Computed values

Task: estimate the MACE-MPA-0 (machine-learned potential) result for Zr$_3$Ge$_3$N$_8$ in Imm2 (under uniaxial strain of -1% in the [001] direction).
Answer: strain energy E$_s$ 0.435 meV/atom and tension-positive uniaxial stress -1.167 GPa

Task: estimate the PET-OMat-S (machine-learned potential) result for a nanosheet of BiSbSe$_2$Te (biaxial in-plane strain ε = -2%).
Answer: strain energy E$_s$ 5.285 meV/atom and mean in-plane 2D stress (positive = tensile) -1.368 N/m

Q: What does SevenNet-l3i5 (machine-learned potential) give for Ni$_3$PtGe$_2$Si$_2$ in Pm (under biaxial strain of +1.5% in the (001) plane)?
A: The strain energy E$_s$ is 2.772 meV/atom and the mean in-plane normal stress in the tension-positive convention is 2.123 GPa.

Q: What does PET-MAD-S 1.6 (machine-learned potential) give for NbVCB in R3m (+3% [0001] uniaxial strain, lateral dimensions fixed)?
A: The strain energy E$_s$ is 13.95 meV/atom and the tension-positive uniaxial stress is 13.71 GPa.

Q: What does PBEsol give for B$_6$O in R$\bar{3}$m (under uniaxial strain of -1.6% in the [1$\bar{1}$00] direction)?
A: The strain energy E$_s$ is 3.364 meV/atom and the tension-positive uniaxial stress is -9.006 GPa.

Task: estimate the PET-OMAD-S (machine-learned potential) result for a sheet of MgCdCl4 (+0.75% biaxial strain in its plane).
Answer: strain energy E$_s$ 0.586 meV/atom and mean in-plane 2D stress (positive = tensile) 0.308 N/m

Task: estimate the PET-OMAD-S (machine-learned potential) result for NbZrHf$_2$O$_8$ in Pmm2 (under uniaxial strain of +2% in the [100] direction).
Answer: strain energy E$_s$ 3.476 meV/atom and tension-positive uniaxial stress 5.146 GPa

Task: estimate the PET-MAD-S 1.6 (machine-learned potential) result for AlGa$_2$As$_3$ in P$\bar{4}$m2 (+4.5% biaxial strain in (110), no Poisson relaxation).
Answer: strain energy E$_s$ 39.88 meV/atom and mean in-plane normal stress in the tension-positive convention 5.696 GPa

Task: estimate the PET-OMat-S (machine-learned potential) result for NbTi3Ge4 in Pmmm (+3% shear strain between [100] and [001]).
Answer: strain energy E$_s$ 6.468 meV/atom and σ$_{shear}$ 4.222 GPa

Q: What does LAK give for Al$_3$PAsSb in P3m1 (under biaxial strain of -1.5% in the (0001) plane)?
A: The strain energy E$_s$ is 5.586 meV/atom and the mean in-plane normal stress in the tension-positive convention is -2.463 GPa.

Q: What does r²SCAN give for ferroselite (FeSe$_2$) (under biaxial strain of +2% in the (010) plane)?
A: The strain energy E$_s$ is 12.10 meV/atom and the mean in-plane normal stress in the tension-positive convention is 5.749 GPa.

Task: estimate the MACE-MPA-0 (machine-learned potential) result for InGa3Al2N6 in P-4m2 (+3% biaxial strain in the (001) plane, other dimensions held).
Answer: strain energy E$_s$ 22.77 meV/atom and mean in-plane normal stress in the tension-positive convention 9.653 GPa

Task: estimate the PET-OMat-S (machine-learned potential) result for a nanosheet of ZrSrTe$_6$ (biaxial in-plane strain ε = +0.75%).
Answer: strain energy E$_s$ 1.431 meV/atom and mean in-plane 2D stress (positive = tensile) 1.257 N/m

Q: What does PET-MAD-S 1.6 (machine-learned potential) give for SnZrPb$_2$O$_6$ in P4mm (+1% biaxial strain in (110), no Poisson relaxation)?
A: The strain energy E$_s$ is 2.839 meV/atom and the mean in-plane normal stress in the tension-positive convention is 3.150 GPa.

Q: What does MACE-MPA-0 (machine-learned potential) give for Ru$_2$LaKO$_6$ in Amm2 (under biaxial strain of +2.4% in the (001) plane)?
A: The strain energy E$_s$ is 11.50 meV/atom and the mean in-plane normal stress in the tension-positive convention is 6.063 GPa.

Task: estimate the GFN1-xTB (tight binding) result for WS2 in P63/mmc (-0.8% biaxial strain in the (0001) plane).
Answer: strain energy E$_s$ 1.666 meV/atom and mean in-plane normal stress in the tension-positive convention -1.970 GPa